DFT (PBEsol) predicts that TiCo6Ge6 [P6/mmm] has an a of 4.951 angstrom, a c of 7.620 angstrom, a density of 8.594 g cm⁻³, a mean nearest-neighbour distance of 2.414 angstrom and an average distance from Ge to its 6 nearest neighbors of 2.438 angstrom.
DFT (PBEsol) predicts that W3GeSi5 [Fmm2, #42] (remark: doubtful) has a DOS within ~0.2 eV of E_F of 0.097 states/eV per atom.
DFT (PBE) predicts that MnFe2 [Cmmm, #65] has a DOS within ~0.2 eV of E_F of 1.220 states/eV per atom, a near-E_F spin polarization of 52.15 % and a largest local magnetic moment (spin contribution) of 2.218 Bohr magnetons.
DFT (PBEsol) gives Sn3SSeTe(11-20) surface [P3m1, #156] (4.2 Å slab) an electron affinity of 3.67 eV.
DFT (r2SCAN) predicts that a Bi-on-Hf substitution (site 1 of 2) in Hf3SnO8 [Immm, #71] (1 out of 6) has a calculated largest eigenvalue gap in the neighborhood of the Fermi level of 1.360 eV and a calculated highest occupied to lowest unoccupied eigenvalue gap of 0.000 eV.
DFT (PBE) gives In3NPAs(010) surface [Cm, #8] (8.1 Å slab) a calculated minimum vertical band gap of 0.868 eV.
HSE06@PBE gives a freestanding sheet of PAsO4 an electron affinity of 3.79 eV.
DFT (PBE) predicts that the (001) surface of Mn [P4132] (4.4 Å film) (remark: doubtful) has a workfunction of 4.54 eV. As measured, Mn (I-43m) has a work function of 4.1 eV (photoelectric).
DFT (PBEsol) gives an Au-on-Cu substitution (site 4 of 4) in Pt2NiCu9 [P4/mmm, #123] (Au doping level: 5.56%) (remark: doubtful) a DOS within ~0.4 eV of E_F of 0.471 states/eV per atom.
revPBE predicts that O substituting for N (site 4 of 4) in Ge2HfN4 [Cc] (1 in 16) (remark: doubtful: it includes the strain energy of another functional's geometry) has an energy of substitution of -1.40 eV.
DFT (PBE) predicts that InGaO3(0001) surface [R-3, #148] (18.8 Å slab) (remark: doubtful: it includes the strain energy of another functional's geometry) has a surface formation energy of 1.11 J/m2.
DFT (PBE) predicts that ZrTaIr2Si2 [Pmn21, #31] has a formation enthalpy of -0.96 eV atom⁻¹.
PET-OMat-S (machine-learned potential) gives the (100) surface of Fe4Ni [C2/m] (5.7 Å film) a surface formation energy of 2.83 J/m2.
PBEsol+D3 gives GaAl6P7 [Cm, #8] a calculated largest eigenvalue gap in the neighborhood of the Fermi level of 1.385 eV and a calculated highest occupied to lowest unoccupied eigenvalue gap of 1.385 eV.
DFT (PBE) gives face-centered cubic Li(110) surface (6.1 Å slab) a DOS within ~0.2 eV of E_F of 0.578 states/eV per atom.
DFT (PBEsol) predicts that neutral interstitial N in InAl3N3P [Cm, #8] (24 atoms per supercell) (remark: doubtful) has a DOS within ~0.4 eV of E_F of 0.061 states/eV per atom.
DFT (PBE) gives RuNbO4(100) surface [Cmmm, #65] (6.5 Å slab) a DOS within ~0.2 eV of E_F of 0.827 states/eV per atom.
SevenNet-0 (machine-learned potential) gives TiCrO4 [Cmmm] a bulk modulus K of 179 GPa.
rSCAN gives Ba2TiSnO6 [P4mm, #99] a calculated largest eigenvalue gap in the neighborhood of the Fermi level of 3.078 eV and a calculated highest occupied to lowest unoccupied eigenvalue gap of 3.078 eV.
DFT (PBEsol) predicts that the (010) surface of TiPdSi2 [Pmc21] (14.3 Å film) has a workfunction of 4.72 eV.
DFT (PBE) gives WMo2CrN4(11-20) surface [P-3m1, #164] (7.0 Å slab) (remark: doubtful) a workfunction of 4.25 eV.
DFT (r2SCAN) predicts that the (100) surface of NbNiAl2 [I-4m2] (7.6 Å film) has a calculated electronic band gap of 0.00 eV.
DFT (PBE) predicts that a C-on-N substitution in GaN (1 out of 18) (remark: doubtful: the moment doesn't fit the electron count, so bands are partly filled on this k-mesh) has a total spin moment per cell of 0.778 Bohr magnetons and a largest local magnetic moment (spin contribution) of 0.178 Bohr magnetons.
DFT (LDA) gives CsGaSe3(010) surface [P21/c, #14] (12.8 Å slab) (remark: doubtful: it includes the strain energy of another functional's geometry) a surface formation energy of 0.17 J/m2.